compound & symmetry & system & theory & mean nearest-neighbour (NN) spacing [Å] & height difference between the highest and lowest nuclei in the film [Å] & shortest interatomic distance [Å] \\
\hline
orthorhombic W-Mo compound W$_{2}$Mo(001) slab & Fmmm & t$_{film}$ = 13.5 Å & GGA-PBE & 2.701 & 11.07 & 2.675 \\